DFT results

TaNbV2Ni12 [Fmm2] by MACE-MPA-0 (machine-learned potential) => GH 85.23 GPa, E_VRH 225.0 GPa, highest zone-center phonon frequency of the computed cell 266.1 cm-1, TaVNi6–NbVNi6 mixing energy (Pmm2 endmembers as reference) -0.413 meV/atom, Voigt-Reuss-Hill Poisson ratio ν_VRH 0.320, polycrystalline longitudinal elastic wave velocity vl 5.838 km/s
Ir3PtAl4 [P4/mmm] by PET-MAD-S 1.6 (machine-learned potential) => GH 71.63 GPa, E_VRH 191.0 GPa, second-order elastic constant C11 328.4 GPa, second-order elastic constant C12 100.7 GPa, second-order elastic constant C13 179.1 GPa, second-order elastic constant C33 187.3 GPa
NbSn2 [Fddd] by PET-MAD-S 1.6 (machine-learned potential) => GH 48.88 GPa, E_VRH 124.3 GPa, Voigt-Reuss-Hill Poisson ratio ν_VRH 0.272, polycrystalline longitudinal elastic wave velocity vl 4.376 km/s, polycrystalline transverse sound velocity 2.449 km/s, Debye temperature from elastic constants 287.8 K
V2PtSi2 [P4/mbm] by SevenNet-l3i5 (machine-learned potential) => GH 58.57 GPa, E_VRH 160.0 GPa, second-order elastic constant C11 321.0 GPa, second-order elastic constant C12 187.8 GPa, second-order elastic constant C13 173.6 GPa, second-order elastic constant C33 188.2 GPa